Calculated properties

With LAK on r2SCAN geometries, we obtain for an In atom (bonded to 5 O; 2.02 Å from the defect) at an O vacancy (charge +2; the missing O was bonded to 2 In and 1 Zn; nearest metals Zn at 2.0 Å, In at 2.0 Å, In at 2.6 Å, Ga at 3.1 Å and Ga at 3.2 Å) in amorphous phase of InGaZnO4 (270 K/ps quench) (remark: such values missed their lab check, which had only other elements; a learned potential made the glass; the sign means little, as η is near 1) an indium-115 quadrupolar coupling C_Q of 129 MHz.